{"formula": "SiH3Cl adsorbed on Si-terminated PtSi(011) (axes b < a < c) precovered with 3.8 CH2CHCH2 per nm²", "case": "1.58 nm² cell", "xc": "RPBE//rev-vdW-DF2", "remark": "the same calculation in rev-vdW-DF2 missed its lab check on clean surfaces", "adsorption energy (negative if bound) [eV]": 0.24, "change in adsorption energy from the clean surface (positive if weaker) [eV]": 0.06}
{"formula": "MgZnO2 (Pmc2₁) with H replacing 1.56% of the O atoms, a dopant density of 6.6×10²⁰ cm⁻³", "case": "ordered alloy, periodic array of neutral dopants, site beside 2 Mg and 2 Zn, at the undoped r2SCAN lattice, site symmetry m, no spin-orbit coupling", "xc": "LAK on r2SCAN geometries", "remark": "not checked against measurements; another form is close in energy, and other methods may prefer it", "Fermi level above the conduction band edge (undoped host with as many electrons in rigid bands) [eV]": 0.740, "density of states at the Fermi level (undoped host with as many electrons in rigid bands) [per eV per cm³]": 1.6e+21}
{"formula": "reaction Ir(C2H4)2(acac)* → Ir(CH3C(O)CC(CH3)O)(C2H4)2* + H* on Ir(211) precovered with 4.4 Al per nm²", "case": "1.82 nm² cell, acac: acetylacetonate", "xc": "harmonic transition-state theory on optB88-vdW//rev-vdW-DF2", "remark": "the same calculation in rev-vdW-DF2 missed its lab check on clean surfaces' barriers; an adsorbed state may be short-lived; the barrier may be far too high, as the path may not begin at the reactant's lowest pose; may be too fast, as any rise to the separated fragments isn't counted", "log10 of the forward rate constant in s⁻¹ (200 °C)": 9.6, "log10 of the forward rate constant in s⁻¹ (300 °C)": 10.4, "log10 of the forward rate constant in s⁻¹ (400 °C)": 11.0}
{"formula": "aqueous-phase reaction of HF with Si(SiH3)(OH)2-SiH3 (Si cluster model) that breaks the Si-Si bond", "case": "with 4 extra explicit water molecules and 1 M etchant, via an associative route", "xc": "r2SCAN-D4/SMD//B3LYP-D4", "remark": "this method missed its lab check", "Gibbs energy of the reactant complex relative to the separated reactants (25 °C) [kJ/mol]": 11.2, "Gibbs energy of the first transition state relative to the separated reactants (Si-F forms, 25 °C) [kJ/mol]": 52.4, "Gibbs energy of the intermediate relative to the separated reactants (adduct, 25 °C) [kJ/mol]": 35.8, "Gibbs energy of the second transition state relative to the separated reactants (Si-Si breaks and 2 H transfers, 25 °C) [kJ/mol]": 66.5, "Gibbs energy of the product complex relative to the separated reactants (25 °C) [kJ/mol]": -106.0}